Calculated properties

trigonal Mg<sub>2</sub>Ga<sub>2</sub>Se<sub>3</sub>S<sub>2</sub> in No. 164
functional: r2SCAN+rVV10
shear modulus: 24.3 GPa
modulus of elasticity: 61.0 GPa
Poisson coefficient: 0.26
mass density: 4.10 g/cm3
K: 38.8 GPa
universal anisotropy index A^U: 1.2

hexagonal La<sub>10</sub>Sn<sub>3</sub>As<sub>3</sub> in No. 189
functional: r²SCAN
shear modulus: 27.9 GPa
modulus of elasticity: 71.6 GPa
Poisson coefficient: 0.28
mass density: 6.45 g/cm3
K: 54.7 GPa
universal anisotropy index A^U: 0.06